Simulation summary

DFT-r2SCAN gives the Al-Cl pair (Al on Cu's site and Cl on Cu's site) in Cu (Fm-3m) (108-site supercell, 2.94 Å apart, on lattice sites 2.53 Å apart, sharing no host neighbours) a change in the relaxation volume on pairing of 0.8 Å³, a largest displacement of a host atom of 0.15 Å, a Bader charge of Al of 1.64 e, a shortest Al-Cu distance of 2.49 Å, a displacement of Al off the lattice site of 0.10 Å and a Bader charge of Cl of -0.63 e.